hexagonal Al9BaNi2 (11-21) in P6/mmm, spin-restricted
functional: r2SCAN
surface energy: 1.07 J m⁻²

Au3Sb(NO2)4(NO3)16 in P-1, (010) surface
functional: r²SCAN+rVV10
remark: may be polar
surface energy: 0.24 J m⁻²

TaCu in P4/nmm, (114) surface
functional: r²SCAN+rVV10
surface energy: 2.72 J m⁻²

trigonal NaO8Rb3Ru2 (0001) in P-3m1
functional: r2SCAN
surface energy: 0.34 J m⁻²

Mg5Se4S in Cmc21, (110) surface
functional: r2SCAN
surface energy: 0.53 J m⁻²

Pd8Sn2As in P4/mmm, (113) surface
functional: r2SCAN
surface energy: 1.18 J m⁻²

tetragonal N2TaZr (100) in P4/mmm
functional: r²SCAN+rVV10
surface energy: 2.37 J m⁻²

orthorhombic CuHf3N (010) in Cmcm
functional: r2SCAN
surface energy: 2.30 J m⁻²

orthorhombic GaS4Y6 (013) in Cmcm
functional: r²SCAN+rVV10
surface energy: 1.22 J m⁻²

tetragonal Fe2GeSi (110) in P4/mmm, spin-restricted
functional: PBEsol
surface energy: 1.57 J m⁻²

rhombohedral Cs6PdSn2 (0001) in R-3m
functional: r2SCAN
surface energy: 0.13 J m⁻²

MoTe in P63/m, (12-30) surface
functional: r²SCAN+rVV10
surface energy: 0.19 J m⁻²

hexagonal N2Sc3Tl (10-10) in P6_3/mmc
functional: r2SCAN
surface energy: 1.33 J m⁻²

orthorhombic AsSbSe3 (102) in Pnma
functional: r²SCAN+D4
surface energy: 0.22 J m⁻²

tetragonal Nb3Si2 (221) in P4/mbm
functional: r2SCAN
surface energy: 2.22 J m⁻²

hexagonal InLu3 (20-21) in P6_3/mmc
functional: r2SCAN
surface energy: 1.12 J m⁻²

tetragonal Ca2Ir (100) in I4/mcm
functional: r2SCAN
surface energy: 0.75 J m⁻²

BiIn3Te3 in Cm, (31-1) surface
functional: r²SCAN+rVV10
surface energy: 0.35 J m⁻²

hexagonal SSb3Zr5 (0001) in P6_3/mcm
functional: r²SCAN+rVV10
surface energy: 1.40 J m⁻²

trigonal Ga2S3 (10-10) in P-3m1
functional: r²SCAN+rVV10
remark: perhaps lowered by a distortion
surface energy: 0.34 J m⁻²

hexagonal Ag3Li3Sn (11-21) in P6_3/m
functional: r²SCAN+rVV10
surface energy: 0.96 J m⁻²

Mg3Ni2Ga in Fd-3m, (100) surface, no spin
functional: r2SCAN
surface energy: 1.40 J m⁻²

orthorhombic SSbSc2 (210) in Pnma
functional: r2SCAN
surface energy: 0.97 J m⁻²

trigonal C2NbTi3Tl2 (10-10) in P3m1
functional: r²SCAN+rVV10
surface energy: 2.07 J m⁻²

triclinic La3OSi2 (101) in P-1
functional: r²SCAN+rVV10
surface energy: 0.87 J m⁻²

TcCuAl2 in P4/mmm, (211) surface
functional: r2SCAN
surface energy: 2.13 J m⁻²

monoclinic N2Zr5 (301) in C2/c
functional: r2SCAN
surface energy: 2.13 J m⁻²

orthorhombic AlCNSi (010) in Pmn2_1
functional: r2SCAN
surface energy: 2.34 J m⁻²

Ag2HgGeSeS3 in Pc, (230) surface
functional: r2SCAN
remark: perhaps lowered by a distortion
surface energy: 0.23 J m⁻²

rhombohedral Au6Pd (10-14) in R-3m
functional: r2SCAN
surface energy: 1.08 J m⁻²

monoclinic HfO4V (11-1) in P2/c
functional: r2SCAN
surface energy: 1.06 J m⁻²

Ce2O2Te in I4/mmm, (103) surface
functional: r2SCAN
surface energy: 0.68 J m⁻²